Computed values

| Formula | Case | Method | Remark | Result |
|---|---|---|---|---|
| 3.0×10²¹ cm⁻³ Sb-doped SiC (polytype 4H, P63mc, Si-site dopant fraction 6.25%) | neutral dopant in a periodic supercell, quasi-cubic site with 4 C neighbors, undoped r2SCAN lattice parameters, 3m site symmetry, without SOC | TASK on r²SCAN geometries | not checked against measurements; another form is close in energy, and other methods may prefer it | penetration of the Fermi level into the rigid conduction band of the undoped host filled with as many electrons 0.608 eV; Fermi-level DOS of the undoped crystal in the rigid-band approximation (RBA) at the same electron density n 1.1e+22 per eV per cm³ |
| loss of I⁺ from gas-phase LaI2⁺ leaving neutral LaI | - | ωB97M-V//ωB97X-D3(BJ) | not checked against measurements; includes a large, rough spin-orbit shift; a ground state's spin is unsure; spin-contaminated | ΔE of dissociation at 0 K 8.10 eV |
| monolayer MoS2 | one impact of a neutral 25 eV Xe atom, incident along the normal, on a line that passes 1.44 Å from S at the top and 1.89 Å from S at the top, slab at 0 K | r²SCAN molecular dynamics | not checked against measurements; one trajectory, not a mean | reflected Xe kinetic energy 7.40 eV; scattered Xe energy normalized to its incident energy 29.6 %; angle of emergence of the backscattered Xe from the normal 9 °; total scattering angle of reflected Xe with respect to the incident beam direction 171 ° |
| Ni(111) slab, initially bare, with S surface coverage of 4.8 atoms per square nanometre | 0.62 nm² surface cell | r²SCAN+rVV10 | - | broken backbonds per supercell 0.0 |
| reaction AuF2(g) + e⁻ → AuF(g) + F⁻(g) | - | B2GP-PLYP-D3(BJ)//ωB97X-D3(BJ) | not checked against measurements; includes a large, rough spin-orbit shift; an electronic state is unsure | thermodynamic threshold (T = 0 K) -0.44 eV |
| one Fe atom on suspended single-layer 1H-WSe2 with a vacancy cluster of one W plus its six nearest-neighbour Se atoms | adsorption minimum, periodically repeated 74-atom sheet | r²SCAN+rVV10 | - | highest occupied level relative to vacuum on the atom side -5.26 eV; LUMO energy relative to the vacuum level on the atom's side -5.11 eV |
| heavily In-doped ZnO (P6₃mc) at a doping level of 5.9×10²⁰ cm⁻³ (1.39% of Zn replaced) | periodic dopants in the neutral charge state, lattice vectors of the r2SCAN-relaxed undoped host, spin-orbit effects omitted | LAK on r²SCAN geometries | not checked against measurements | Fermi energy E_F above the conduction-band minimum (CBM) 0.818 eV |
| baddeleyite-type hafnium(IV) oxide | W_Hf defect, using elemental reference phases for the atomic chemical potentials | rev-vdW-DF2 with HSE06 band edges | not checked against measurements | defect formation energy with E_F halfway between the VBM and CBM 5.29 eV; favoured charge state with the Fermi energy at the middle of the band gap 2 e |
| amorphous SiO2 with a surface F density of 4.1 nm⁻² | reaction MoCl5 → MoCl4* + Cl* (opening one of the surface's Si-O bonds), surface cell area 1.45 nm², p = 10 Pa | transition-state theory on HSE06-D3(BJ)//r²SCAN+rVV10 | r2SCAN+rVV10 missed its lab check on sticking probabilities; one patch of a glass that a learned potential made; the slab has a lower form; with estimated vibrations | log10(k/s⁻¹) from the adsorbed state at 250 °C -1.3 |
| SiGe (F-43m) with B on 0.926% of the Ge sites (2.2×10²⁰ cm⁻³) | ordered alloy, periodic array of neutral dopants, at the undoped r2SCAN lattice | DFT-r2SCAN | not checked against measurements | spin-orbit-induced change in the band-filling energy E_v − E_F of the undoped host at equivalent rigid-band hole doping 0.051 eV |
| dissociation of adsorbed Si2H6 into adsorbed SiH3SiH2 and H on Si-precovered Mo(110) (10.7 Si atoms per nm²) | surface cell area 1.12 nm² | RPBE//rev-vdW-DF2 | not checked against measurements | energy change of the surface reaction, each species adsorbed on its own -1.00 eV |
| amorphous Al2O3 capacitor with TiN(001) electrodes and 5.2 excess O atoms per nm² | Ti atom (bonded to 4 N at 2.02 to 2.15 Å and 2 O at 2.03 to 2.22 Å; 2.2 Å from the defect's centre; in the electrode's outer plane) at an N vacancy (in the electrode's outer plane) in a stack | PBEsol ΔSCF on r²SCAN geometries | atoms' shifts narrowly missed their lab check; one small model of the interface; the stack has a lower, rebuilt form; includes a wider rearrangement of the stack; atoms move off their sites | Ti 2p binding energy shift with respect to the same atom without the defect -0.03 eV; initial-state term of ΔE_B(Ti 2p) relative to the same atom in the defect-free model 0.41 eV; Ti 2p chemical shift due to final-state effects, relative to the same atom in the defect-free system -0.44 eV |